Calculated properties

rev-vdW-DF2 run on SiMe2Cl2 adsorbed on Ru(0001), with a quarter layer of O in hcp hollows (2×2), not dissociated, surface concentration 0.99E14 cm-2 (remark: not checked against measurements; at best metastable, as a reacted form is lower in r2SCAN+rVV10) finished: adsorbate binding energy Eb (more negative = stronger binding) = -0.79 eV